Calculated properties

Formula, System, Method, Remark, Result
bare W(110), "reaction [C2H6N]* + Ru(EtCp)2 → EtCp* + [C2H6N]Ru(EtCp) (Ru(EtCp)2 = bis(ethylcyclopentadienyl)ruthenium) at a full inhibitor layer of bis(dimethylamino)dimethylsilane (bound by SiMe2(NMe2)2 → SiC4H12N* + C2H6N*; 1.3 per nm²), 1.48 nm² cell", optB88-vdW//r²SCAN+rVV10, "not checked against measurements; from a constrained structure, not a true saddle", transition-state energy (relative to the separated reactants) 3.90 eV; activation barrier (from the adsorbed state) 4.80 eV
bare ruthenium(0001), "reaction [C4H9S]* + Ru(EtCp)(dmpd) → dmpd* + [C4H9S]Ru(EtCp) (Ru(EtCp)(dmpd) = (2,4-dimethylpentadienyl)(ethylcyclopentadienyl)ruthenium) at a full inhibitor layer of butanethiol (bound by BuSH → C4H9S* + ½ H2; 5.7 per nm²), less one molecule per cell,, 1.57 nm² of surface per supercell", optB88-vdW//r²SCAN+rVV10, "not checked against measurements; a higher saddle may lie on the way; from a constrained structure, not a true saddle", transition-state energy (relative to the separated reactants) 2.81 eV; activation barrier (from the adsorbed state) 3.64 eV
"methylated a-SiO2 slab modeling SiOCH, bearing 2.8 Si-CH3 groups and 1.4 OH groups per nm²", "reaction [C2H3O2]* + Ta(NMe2)5 → NMe2* + [C2H3O2]Ta(NMe2)4 (Ta(NMe2)5 = pentakis(dimethylamido)tantalum) at a full inhibitor layer of acetic acid (bound by AcOH + OH* → C2H3O2* + H2O; 0.7 per nm²), 1.45 nm² of surface per supercell", r²SCAN+rVV10, not checked against measurements; one patch of a glass that a learned potential made; the slab may have a lower form, transition-state energy (relative to the separated reactants) 1.42 eV; activation barrier (from the adsorbed state) 2.06 eV; reaction energy (from the separated reactants to the adsorbed products) -1.65 eV; reaction energy (from the separated reactants to the separated products) -0.79 eV
bare copper(111), "reaction Ru(tmm)(CO)3 → Ru(tmm)(CO)2* + CO* (Ru(tmm)(CO)3 = tricarbonyl(trimethylenemethane)ruthenium) at a full inhibitor layer of butanethiol (bound by BuSH → C4H9S* + ½ H2; 6.1 per nm²), 1.48 nm² of surface per supercell", optB88-vdW//r²SCAN+rVV10, "not checked against measurements; a structure isn't fully relaxed; a surface atom is drawn up, over an unknown barrier; from a constrained structure, not a true saddle; the inhibitors move aside, over an unknown barrier", "transition-state energy (relative to the separated reactants) 3.43 eV; activation barrier (from the adsorbed state) 3.86 eV; shift of the transition-state energy by the inhibitor (inhibited less uninhibited surface, each at its best site) 3.47 eV"
β-phase Si3N4(0001) covered by 6.0 OH and 6.0 NH per nm², "reaction O-[C4H12NSi]* + HfCl4 → O-HfCl3* + [C4H12NSi]Cl at a full inhibitor layer of bis(dimethylamino)dimethylsilane (bound by SiMe2(NMe2)2 + H* → SiC4H12N* + C2H7N; 2.0 per nm²), less one molecule per cell,, 1.50 nm² of surface per supercell", HSE06-D3(BJ)//r²SCAN+rVV10, not checked against measurements; the slab has a lower form, transition-state energy (relative to the separated reactants) 1.89 eV; activation barrier (from the adsorbed state) 3.76 eV; reaction energy (from the separated reactants to the adsorbed products) -0.50 eV; reaction energy (from the separated reactants to the separated products) 0.38 eV
amorphous Al2O3 with 7.2 OH/nm², "reaction HfI4 → HfI3* + I*, 1.11 nm² of surface per supercell", optB88-vdW//r²SCAN+rVV10, r2SCAN+rVV10 missed its lab check on barriers; one patch of a glass that a learned potential made; other bonds change too; the slab has a lower form, transition-state energy (relative to the separated reactants) -1.97 eV
organosilicate glass (SiCOH) with one methyl group to three Si (modelled as Si30C10O55H30), "reaction Si-CH3 + H2 → Si-H + CH4 of one molecule with one Si-CH3 bond, mean over 3 typical bonds", r²SCAN on r²SCAN+rVV10 geometries, "barely checked against measurements; the glass is a bond-switching model; probably about 0.2 eV too low, to judge by coupled cluster on molecules", transition-state energy (relative to the free gas and the empty glass) 3.01 eV; activation barrier (from the molecule's lowest state beside the bond) 2.97 eV
clean TiN(100), "reaction MoCl5 → MoCl4* + Cl* at a full inhibitor layer of pyridine (bound by pyridine → C5H4N* + ½ H2; 4.5 per nm²), 1.78 nm² of surface per supercell", rev-vdW-DF2//r²SCAN+rVV10, "not checked against measurements; from a constrained structure, not a true saddle; the top may be a constrained point on the way into the layer", "transition-state energy (relative to the separated reactants) -1.28 eV; shift of the transition-state energy by the inhibitor (inhibited less uninhibited surface, each at its best site) 3.55 eV"
bare TiSi2 (C54) (001), "reaction MoO2Cl2 → MoOCl2* + O* at a full inhibitor layer of ethanol (bound by EtOH → C2H5O* + H*; 5.1 per nm²), 1.57 nm² of surface per supercell", r²SCAN+rVV10, "not checked against measurements; from a constrained structure, not a true saddle; the inhibitors move aside, over an unknown barrier; the slab has a lower form; the top may be a constrained point on the way into the layer", "transition-state energy (relative to the separated reactants) -0.29 eV; shift of the transition-state energy by the inhibitor (inhibited less uninhibited surface, each at its best site) 5.04 eV"
amorphous HfO2 with 6.7 OH/nm², "reaction O-[C4H12NSi]* + Hf(MeCp)2Me2 → O-Hf(MeCp)2Me* + [C4H12NSi]Me (Hf(MeCp)2Me2 = dimethylbis(methylcyclopentadienyl)hafnium) at a full inhibitor layer of bis(dimethylamino)dimethylsilane (bound by SiMe2(NMe2)2 + H* → SiC4H12N* + C2H7N; 1.7 per nm²), less one molecule per cell,, 1.19 nm² of surface per supercell", rev-vdW-DF2//r²SCAN+rVV10, not checked against measurements; an unconfirmed saddle; one patch of a glass that a learned potential made; other bonds change too, transition-state energy (relative to the separated reactants) 1.73 eV; activation barrier (from the adsorbed state) 2.89 eV
bare molybdenum(110), "reaction MoO2Cl2 → MoOCl2* + O* at a full inhibitor layer of phenol (bound by phenol → C6H5O* + ½ H2; 2.6 per nm²), 1.54 nm² of surface per supercell", r²SCAN+rVV10, "not checked against measurements; from a constrained structure, not a true saddle", "transition-state energy (relative to the separated reactants) -0.90 eV; activation barrier (from the adsorbed state) 0.18 eV; shift of the transition-state energy by the inhibitor (inhibited less uninhibited surface, each at its best site) 4.26 eV"
a-Hf2Si2O5N2, "reaction Si-N + H2O → Si-OH + H-N of one molecule with one Si-N bond, at one 1.69 Å bond picked as typical, with the attacked Si bonded to 3 O and 1 N, and the leaving N to 2 Si and 1 Hf at angles of 121° and 139° to the bond", rev-vdW-DF2 on r²SCAN+rVV10 geometries, "barely checked against measurements; a learned potential made the glass; probably about 0.2 eV too low, to judge by coupled cluster on molecules; the search is unsure in glasses with a metal; the attacked bond doesn't fully break", transition-state energy (relative to the free gas and the empty glass) 2.03 eV